Computed values

1. hexagonal dipalladium silicide (Pd₂Si) [P6̄2m], H at a vacancy trap on the Si sublattice, energetically preferred Si site, 3 Pd in the coordination shell of H: DFT (r2SCAN) H vibrational energy ħω (lowest of three modes, frozen host lattice) 68 meV, energy quantum of the second-highest of the three localised hydrogen vibrations with the host held fixed 101 meV, highest H vibrational frequency ħω in the rigid-lattice approximation 137 meV
2. bare tungsten(110), reaction [S]* + Ru(EtCp)2 → EtCp* + [S]Ru(EtCp)* (Ru(EtCp)2 = bis(ethylcyclopentadienyl)ruthenium) at a full inhibitor layer of butanethiol (bound by BuSH → C4H9* + S* + ½ H2; 2.7 per nm²), in-plane cell area 1.48 nm²: r²SCAN+rVV10 (remark: an unconfirmed saddle) reacting Ru–S bond distance at the saddle point 2.30 Å, shortest reacting Ru–C distance at the TS (of 5) 3.21 Å, longest reacting Ru–C distance at the TS (of 5) 5.00 Å, reacting C–W bond distance at the saddle point 3.73 Å
3. the gas-phase dissociative ionization e⁻ + Fe(C2H4)(CO)3 → Fe(CO)3 + C2H4⁺ + 2 e⁻: PBE0-D3(BJ)//ωB97X-D3(BJ) (remark: not checked against measurements; a ground state's spin is unsure) thermodynamic threshold (T = 0 K) 11.39 eV
4. monoclinic zirconium oxide [P2₁/c], hafnium diffusing interstitially, path: the lowest for long-range travel along one line, charge +4: DFT (r2SCAN) (remark: a rival form or path lies close; not checked against measurements) migration volume (positive if pressure raises the barrier) 11.4 Å3, dE_m/dε for in-plane biaxial strain, (001) plane (ε > 0 in tension) 109 meV/%, slope of the hopping barrier versus tensile strain for uniaxial loading along [100] -96 meV/%
5. wurtzite AlN with Lu on 16.7% of the cation sites, (0001) film at -1% biaxial strain, one quasi-random Al40Lu8N48 cell, single domain: DFT-PBEsol (remark: not checked against measurements) piezoelectric constant e33 1.66 C m⁻², piezoelectric constant e31 -0.74 C m⁻², piezoelectric constant e15 -0.41 C m⁻², piezoelectric modulus e31,f of a laterally clamped film -1.45 C m⁻²
6. substitution of H₂O in [Mn(H₂O)₆]²⁺ by Cl⁻ to give [MnCl(H₂O)₅]⁺ in water: LC-ωPBE-D3(BJ)/SMD//B3LYP-D4 with no outer waters (remark: the same calculation in ωB97M-V/SMD missed its lab check; the method's mean absolute error on like measurements is 8.8 log units) log K for binding at 25 °C 8.9
7. gas-phase HOCO⁺ production via e⁻ + AcOH → HOCO⁺ + CH₃ + 2e⁻, parent molecule: acetic acid: r²SCAN-D4//ωB97X-D3(BJ) thermodynamic threshold (T = 0 K) 11.89 eV
8. bare Ag(100) following chlorine adsorption, 6.0 × 10¹⁴ cm⁻² Cl added, reaction Cl(g) → Cl(surface), 1.33 nm² slab cell: rev-vdW-DF2//r²SCAN+rVV10 (remark: r2SCAN+rVV10 missed its lab check) ΔEr averaged over coverage from 0 to this value -3.18 eV
9. Ti4 cluster on Ta(110), most stable configuration found, no reaction with the surface: RPBE (remark: the same calculation in r2SCAN+rVV10 missed its lab check) binding energy per atom relative to isolated adatoms (positive = bound) 0.35 eV, dissociation energy for loss of one atom as an isolated adatom 0.51 eV, E/atom above the bulk metal 0.03 eV, energy released per atom on forming the adsorbed cluster from free gas-phase atoms (positive if exothermic) 4.78 eV, E_frag (2 + 2 atoms, fragments adsorbed) 0.75 eV
10. oxygen interstitial (O_i) in low-density amorphous InGaZnO₄, density 5.53 g/cc, site mean: HSE06 (relaxed in HSE06) (remark: a learned potential made the glass; not checked against measurements, and a related check on crystals missed; the RPA puts such levels lower in energy) charge-state transition level (0/2-) under the CBM 1.13 eV
11. [Ru(C₅H₇O₂)(H₂O)₄]⁺ dissolved in water, octahedral, singlet, ligand bound by 2 carbonyl O; ligand, in any protonation state: acetylacetonate: ωB97M-V/SMD//B3LYP-D4 with no outer waters (remark: a structure keeps a stray imaginary mode) HOMO energy -7.694 eV, LUMO level (possibly a diffuse orbital) 0.503 eV, solvation energy ΔE_solv in implicit solvent -301.8 kJ mol⁻¹, electric dipole moment with respect to the center of mass 8.89 D
12. Ir thermal ALD on Ir(111) with Ir(C₂H₄)₂(acac) as precursor, O₂ as first co-reactant and CH₃OH as second co-reactant, doses: 10 Pa for 2 s then 100 Pa for 10 s then 100 Pa for 10 s, with 5 s purges, acac: acetylacetonate: a mean-field microkinetic model on rev-vdW-DF2 (worse than guessing on published processes) (remark: this model missed its lab check; depends on steps whose barriers are unknown; the model has no sink for the precursor's carbon, so any that stays limits growth; no growth of Ir, with solid C favoured; that may be false, as this functional puts deposition too far uphill; not yet steady) net Ir atom uptake per ALD cycle at 100 °C 0.020 atoms/nm²
13. anatase TiO₂ (001), hydroxylated with 4.7 terminal OH per nm², at a HCl coverage of 4.7 per nm², 1.28 nm² slab cell: r²SCAN+rVV10 mean QTAIM (Bader) atomic charge of added Cl bonded to 1 Ti -0.66 e, average Cl–Ti bond length of added Cl bonded to 1 Ti 2.442 Å
14. Pca2₁ HfO₂ with 6.25% Te on the cation sites, unstressed, a single quasi-random Hf₃₀Te₂O₆₄ supercell, uniform P reversal in which polar and spacer layers trade places: DFT (LDA) (remark: not checked against measurements) barrier height for polarization switching 131.9 meV per formula unit, end-point energy difference of the switching path (final minus initial) at fixed dopant arrangement 0.0 meV per formula unit, ½ΔP on switching, c-axis component 52.5 μC cm⁻²
15. β-trisilicon tetranitride [P6₃/m], boron on the silicon site complexed with carbon on the silicon site, charge 0, spin 1/2, about C1 symmetry, nucleus: N with 2 Si at 1.72 Å, with the most spin: PBEsol on HSE06 geometries isotropic ¹⁴N hfcc 16.8 MHz, dipolar hyperfine coupling T of ¹⁴N (A∥ = A_iso + 2T) 30.9 MHz, ¹⁴N NQCC 4.15 MHz, net spin within the atom's Voronoi cell 0.651 electrons
16. Br atom transfer from adsorbed AlH₃Br to the Al-terminated Al₃Ti(110) surface, leaving AlH₃*: rev-vdW-DF2 (remark: this method puts whole depositions too far uphill) reaction energy E_rxn, non-interacting separate adsorbates 0.09 eV
17. the gas-phase silylation Si(CH3)3(N(CH3)2) + Si2H6 → CH3Si(CH3)2SiH3 + SiH3N(CH3)2: r²SCAN-D4//ωB97X-D3(BJ) (remark: not checked against measurements) enthalpy change of the reaction at 298 K 16.0 kJ mol⁻¹
18. two-atom system of uncharged Sc and Hf in free space, screened-to-unscreened ratio of the internuclear potential, for the lowest state found: scalar-relativistic r²SCAN (remark: not checked against measurements; lacks spin-orbit coupling, which matters here) ratio of the interatomic potential to the unscreened nuclear Coulomb repulsion at 1 Å 0.00614, ratio of the interatomic potential to the unscreened nuclear Coulomb repulsion at 1.1 Å 0.00426, ratio of the interatomic potential to the unscreened nuclear Coulomb repulsion at 1.2 Å 0.00297, ratio of the interatomic potential to the unscreened nuclear Coulomb repulsion at 1.3 Å 0.00205, ratio of the interatomic potential to the unscreened nuclear Coulomb repulsion at 1.4 Å 0.00138, ratio of the interatomic potential to the unscreened nuclear Coulomb repulsion at 1.5 Å 0.000901
19. bcc molybdenum, single vacancy: DFT-PBEsol (remark: this method missed its lab check) elastic dipole P, with Pij = P δij (positive for expansion of the host) -10.4 eV
20. Si dangling bond (backed by three N) with P in place of the Si near the interface of Si3N4 on the polar faces of GaN, 1.0 Å inside the a-Si₃N₄ layer, measured from interface 2 with the N-face (0001̄) of GaN: HISS (remark: one site in one model; not checked against measurements) passivation reaction energy (negative if exothermic) exchanging atoms with black P and Si (Fermi level at mid-gap of GaN) 2.16 eV
21. bare TiN(100), reaction Mo(NtBu)2(NMe2)2 → Mo(NtBu)2(NMe2)* + NMe2* (Mo(NtBu)2(NMe2)2 = bis(tert-butylimido)bis(dimethylamido)molybdenum) at a full inhibitor layer of aniline (bound by aniline → C6H6N* + ½ H2; 4.5 per nm²), 1.78 nm² cell: r²SCAN+rVV10 (remark: not checked against measurements; from a constrained structure, not a true saddle; its electronic state is in doubt) Ea from the adsorbed state 5.52 eV
22. peracetic acid (PAA) oxidation of the Si–Si bond of the Si model cluster SiH₂(OH)–SiH(SiH₃)₂ in aqueous solution, extra explicit H2O: 3, etchant: 1 mol/L, reaction type: multistep oxidation: PBE0-D3(BJ)/SMD//B3LYP-D4 (remark: this method missed its lab check; the change with temperature is unreliable) per-bond log10 TST rate (rate in s⁻¹) for 1 M etchant at T = 80 °C 0.6
23. fluorinated α-Al2O3(0001), with 10.2 F per nm², reaction Al(hfac)* + 2 F* → Al vacancy + AlF2(hfac)(g) at a top Al atom (originally bonded to 3 F and 3 O), in a rebuilt form of the surface, 1.37 nm² cell: RPBE//r²SCAN+rVV10 (remark: not checked against measurements; the starting site has a lower form; the surface has many rebuilt forms, and lower ones may exist) desorption energy of the etching product 2.09 eV
24. diamond-cubic Ge [Fd-3m], interstitial vanadium (V, which isn't a vacancy), net spin 3 μB at charge +2 and 4 μB at charge +1: DFT (r2SCAN) (remark: such energies were too low in their lab check) vertical emission energy for recombination of a conduction band electron with the defect in charge state +2 0.26 eV, vertical optical ionization energy, electron to the conduction band, initial charge state +1 0.29 eV, vertical emission energy for recombination of a valence band hole with the defect in charge state +1 0.16 eV, E_abs for hole photoemission to the valence band from q = +2 (vertical) 0.18 eV
25. cluster of 2 Ru atoms on the bare TaC(100) surface, unreacted on the surface: DFT-PBEsol (remark: the same calculation in r2SCAN+rVV10 missed its lab check) energy of the heaped or upright form less the flat-lying form 3.81 eV
26. the aqueous equilibrium [Zr(OH)4(H2O)2] + C4H6O6 ⇌ [Zr(C4H3O6)(OH)(H2O)4] + H2O, ligand, in any protonation state: L-tartrate: PBE0-D3(BJ)/SMD//B3LYP-D4 with 12 explicit outer waters (remark: not checked against measurements, and ωB97M-V/SMD's mean absolute error on binding constants is 1.8 log units) base-10 logarithm of the equilibrium constant at 25 °C 9.3
27. an extra Na atom in amorphous AlN, charge +1, mean over cells: RPA on r²SCAN's orbitals (remark: not checked against measurements; a learned potential made the glass; a lower path may be missing; from 1 of 3 cells) shift relative to r2SCAN in the migration barrier over 10 Å from the lowest site -0.06 eV
28. c-elemental silicon, rhodium at a substitutional site, μ_tot(q = +1) = 0 μB, μ_tot(q = 0) = 1 μB: HSE06 + one-dimensional multiphonon theory (remark: other routes probably dominate; such values missed their lab check badly, and real capture can be far faster) hole capture cross section by direct multiphonon emission at 300 K for the defect in charge state 0 2.8e-18 cm², hole capture cross section by direct multiphonon emission at 150 K for the defect in charge state 0 3.1e-20 cm², hole capture cross section by direct multiphonon emission at 450 K for the defect in charge state 0 3.1e-17 cm², direct multiphonon rate coefficient for hole capture at T = 300 K into the defect with initial charge q = 0 4.3e-11 cm³/s, activation energy of the hole capture cross section near 300 K for charge state 0 0.17 eV
29. amorphous ternary oxide containing indium and zinc in a mole ratio of 1 to 1, O atom (bonded to 2 In and 2 Zn at 1.94 to 2.18 Å) (the lower in coupling of 2 such), defect-free quenched configuration #2: LAK on r²SCAN geometries (remark: such values missed their lab check; a learned potential made the glass) NQCC C_Q for ¹⁷O -3.81 MHz
30. amorphous In₂O₃, O atom (bonded to 4 In at 2.10 to 2.42 Å), defect-free quenched configuration #4: HSE06 on r²SCAN geometries (remark: such values missed their lab check; a learned potential made the glass) NQCC C_Q for ¹⁷O 4.09 MHz
31. bare copper(111), (dimethylamino)trimethylsilane adsorbed, in-plane cell area 0.88 nm²: transition-state theory on rev-vdW-DF2//r²SCAN+rVV10 (remark: this method missed its lab check on desorption) activation energy for molecular desorption from the Arrhenius equation at 250 °C 0.59 eV, log10 of the rate constant for non-dissociative desorption in s⁻¹ at 150 °C 11.0, log10 of the rate constant for non-dissociative desorption in s⁻¹ at 250 °C 12.4
32. monoclinic HfO2 [P21/c], Ni on Hf's site, charge -2, spin 1, about C1 symmetry, nucleus: O with 1 Ni at 1.97 Å and 2 Hf at 1.97 to 2.06 Å, 1.97 Å from the atom with the most spin: r²SCAN on HSE06 geometries (remark: in a test radical the isotropic part was over 25% off the all-electron value) isotropic hyperfine parameter a for ¹⁷O -26.2 MHz, b(¹⁷O) in A∥ = a + 2b -5.75 MHz